Crystal & Case & Theory & N(E) within ~0.2 eV of E$_{F}$ [states/eV per atom] & Spin polarization P close to the Fermi level [%] & Largest on-site spin moment [μB] \\
\hline
(100)-oriented tetragonal rutile VO$_{2}$ surface & 6.8-Å-thick slab & PBEsol & 0.429 & 77.01 & 1.057 \\